First-principles data

With r²SCAN+D4, we obtain for CsCu2BiCl6 in R-3 (-3% uniaxial strain parallel to [0001]) (remark: without LO-TO splitting) a highest-frequency Γ mode without LO–TO splitting of 276 1/cm.
With PET-OMAD-S (machine-learned potential), we obtain for IrBiTe in P213 a volume of 23 Å^3/atom.
Calculations on Sc7In in Fm-3m with DFT (r2SCAN) yield an E_f of -0.1 eV/atom.
Calculations on bromine(V) fluoride in Cmc21 (under 3 GPa pressure) with HISS yield a computed band gap Eg of 5.7 eV.